crystal  case  functional  remark  Co 2p3/2 core-level binding energy (CLBE, Fermi-level reference, aligned to one measured peak) [eV]
bare Co(0001)  surface Co atom (bonded to 9 Co, and to Ga of the adsorbate; level with the adsorbate-free surface's top heavy atom; one of 3 alike) beside reacted GaCl3 (split into ClGa (on Co) and 2 × Cl (on Co)), coverage 1.19 per nm²  r2SCAN ΔSCF on r2SCAN+rVV10 geometries  its lab check passed, but had no case like this; its calibration, in a metal, may not carry over; other products may be lower; about the mean of a spin-split line  778.34